Computed values

## the reactant complex of the gas-phase oxidative addition RhCl(CO)2 + HI → RhHClI(CO)2, singlet
ωB97X-D3(BJ) results
I-H distance (bond that the reaction breaks): 1.62 Å
I-H Mayer bond order (bond that the reaction breaks): 0.93
Rh-I distance (bond that the reaction forms): 2.65 Å
Rh-I Mayer bond order (bond that the reaction forms): 0.50
Rh-H distance (bond that the reaction forms): 3.08 Å
Rh-H Mayer bond order (bond that the reaction forms): 0.00

## gaseous HI
PBE0-D3(BJ) results
I-H distance: 1.61 Å

## the gas-phase oxidative addition Ru(cymene) + HI → RuH(cymene)I, cymene: p-cymene
ωB97X-D3(BJ) results
I-H distance (reacting bond in the second reactant): 1.61 Å
I-H Mayer bond order (reacting bond in the second reactant): 0.99
Hirshfeld charge on the I in the second reactant: -0.06 e

## homogeneous gas reaction in which Rh(CH2CHCH2)(CO)2 oxidatively adds HI to afford RhH(CH2CHCH2)I(CO)2
ωB97X-D3(BJ) results
remark: the path may end in a higher isomer of the product
I-H distance (broken bond, in the product): 4.28 Å
I-H Mayer bond order (broken bond, in the product): 0.07
Rh-I distance (new bond in the product): 2.73 Å
Rh-I Mayer bond order (new bond in the product): 0.84
Rh-H distance (new bond in the product): 1.56 Å
Rh-H Mayer bond order (new bond in the product): 0.82